GGA-PBEsol gives CCrFe2Ga (P4/mmm, no. 123) a volume of 10.5 Å³/atom.